{"compound": "amorphous 1:3:2 indium-gallium-zinc oxide", "system": "Ga atom (bonded to 5 O; 3.14 Å from the defect) at interstitial H (charge +1; as a hydroxyl; nearest metals Zn at 2.4 Å, In at 2.5 Å, In at 2.8 Å, Ga at 2.9 Å and Zn at 2.9 Å)", "method": "LAK on r2SCAN geometries", "remark": "such values missed their lab check; a learned potential made the glass; the sign means little, as η is near 1", "gallium-71 quadrupolar coupling C_Q [MHz]": -19.4}